First-principles data

1. second saddle point along the reaction path for Ti–O bond rupture by H3PO4 in water-solvated Ti(OH)2F-OTi(OH)3 (cluster model for TiO2), 3 further explicit waters, etchant at 1 mol/L, a path on which the metal first binds the new group; at this point: 2 H transfers: ωB97M-V/SMD//B3LYP-D4 Ti(central)–O(leaving) Wiberg index 0.44, q_IAO(central Ti) 1.43 e, IAO atomic charge on the departing O atom -0.76 e